r2SCAN+rVV10 predicts that one Mn adatom on unpassivated Si(100) with buckled Si–Si dimers in a p(2×2) arrangement (remark: relaxed in another spin state, of nearly the same energy; probably depends on the cell's size; functionals disagree on its spin) has a shortest distance to an Si atom at the transition state of the lowest-barrier hop of 2.57 angstrom, a vertical distance above the clean surface's outermost atom at the saddle of the minimum-barrier hop of 0.08 angstrom and an absolute Hirshfeld spin moment of the adatom at the saddle point of the easiest hop of 4.51 μ_B. r2SCAN+rVV10 gives a single Al adatom on bare CoSi2(111), ending in a Si-Co-Si trilayer a shortest distance to an Si atom at the most stable adsorption site of 2.47 angstrom, a h_ad at the global-minimum site (zero at the clean surface's outermost atom) of 0.88 angstrom, a q_Bader at the most stable adsorption site of 1.75 e and an abs(μ_spin) on the adatom (Hirshfeld, lowest site) of 0.00 μ_B.